Simulation summary

glassy In$_2$O$_3$, O atom (neighbours In at 2.05 Å (which has 6 O), In at 2.07 Å (5 O), In at 2.11 Å (6 O)), defect-free, quenched sample 1, 1 eV broadening, energy scale calibrated to ZnO's measured peak
functional: LAK with a full core hole on r²SCAN geometries
remark: such values missed their lab check; a learned potential made the glass
oxygen K-edge photoabsorption onset (defined by σ reaching 0.25 Mb): 531.47 eV
center of gravity of the O K-edge absorption from 528 to 548 eV: 538.14 eV
X-ray absorption peak energy E$_p$ (O K edge, 1st of 3 peaks): 533.4 eV
hν at the 2nd of 3 O K-edge absorption maxima: 538.0 eV
energy position of peak 3 of 3 in the O K-edge absorption spectrum: 546.3 eV